DFT results

Measurements on Mg3Sb2 (hexagonal, P-3m1) find a formation enthalpy of -300 kJ/mol (298 K).
Task: estimate the PET-OMat-S (machine-learned potential) result for magnesium antimonide (space group Pn-3m).
Answer: formation energy from the elements -0.24 eV per atom

Q: What does PET-OMat-S (machine-learned potential) give for the (0 1 0) facet of TaVO5 (space group P2_1/m) (3.7 Å thick)?
A: The specific surface energy is 0.47 J/m2.

Q: What does HSE06@PBE give for the (110) surface of chalcopyrite AgGaSe2 (space group I-42d) (4.3 Å film)?
A: The valence band maximum below the vacuum level is 6.69 eV.

Task: estimate the SCAN result for PbSrHf2O6 (space group P4/mmm) (remark: doubtful).
Answer: m_e* 0.82 m₀

Q: What does rev-vdW-DF2 give for ordered GeSe0.75S0.25 (space group Pm)?
A: The mass per unit volume is 5.088 g/cm^3, the mean NN distance is 2.543 Å, the lattice parameter along the a axis is 4.371 Å, the lattice constant b is 3.840 Å, the c-axis length is 10.88 Å and the angle β between the conventional lattice vectors a and c is 90.36 deg.

Measurements on SnS2 (P-3m1) find an electron affinity of 4.16 eV (single crystal, 300 K, slight surface contamination, possible band bending, XPS and IPES).
Task: estimate the r²SCAN+rVV10 result for an atomically thin sheet of 2H-tin disulfide (thickness 1 layer).
Answer: electron affinity 5.17 eV

Q: What does DFT (PBE) give for the (11-20) facet of ordered Cd0.5Zn0.5Te (space group P3m1) (11.3 Å thick)?
A: The specific surface energy is 0.15 J/m2.

Task: estimate the DFT (PBEsol) result for ordered In0.5Ga0.5Sb (space group Cm).
Answer: near-Fermi-level density of states (DOS, window half-width ≈ 0.4 eV) 0.417 states/eV per atom